Calculated properties

According to r2SCAN on HSE06 geometries, a pair made of S substituting for N and Li substituting for Ga in wurtzite GaN (charge 0, spin 1/2, about Cs symmetry, nucleus: Ga with 4 N at 1.92 to 1.97 Å, 1.97 Å from the atom with the most spin) has a ⁶⁹Ga quadrupole coupling constant of 17.2 MHz and an integrated spin magnetization in the atom's Voronoi volume of -0.004 electrons.